First-principles data

B3LYP-D4/C-PCM with 12 explicit outer waters run on [TeOF4]2− in water, square-pyramidal, 2S+1 = 1 finished: mean bond length from Te to F = 2.145 Å, mean bond length from Te to oxo = 1.851 Å, number of hydrogen bonds donated to the outer waters = 0.00, number of hydrogen bonds accepted from the outer waters = 8